With SCAN, we obtain for a 2D sheet of Mo3Te5Se (remark: doubtful: it includes the strain energy of another functional's geometry) a mixing enthalpy ΔH_mix with respect to MoTe2 and MoSe2 in the same 2D structure of 6.614 meV atom⁻¹.